Simulation summary

With DFT-r2SCAN, we obtain for germanium on the aluminum site (site 2 of 2) in Al₆GaBN₈ (#115) (1/12 substitution) a lattice constant a of 6.126 Å, a lattice constant c of 4.263 Å, a mean distance from the doped site to its 4 nearest neighbours of 1.971 Å and a change in volume per atom of 0.888 %.
With DFT-r2SCAN, we obtain for Bi₄Pt₃Te₂ (#157) a lattice constant a of 7.125 Å, a lattice constant c of 5.531 Å, a density of 11.45 g/cm³, a mean distance to the nearest neighbour of 2.723 Å and a shortest distance between two atoms of 2.687 Å.
With DFT-r2SCAN, we obtain for ZnNi₃Si₂ (#191) a lattice constant a of 4.912 Å and a lattice constant c of 3.692 Å.
Calculations on Ru₄VZr₅ (#123) with DFT-r2SCAN (remark: not the ground state; doubtful) yield a lattice constant a of 3.251 Å, a lattice constant c of 16.54 Å, a density of 8.656 g/cm³, a mean distance to the nearest neighbour of 2.821 Å and a shortest distance between two atoms of 2.802 Å.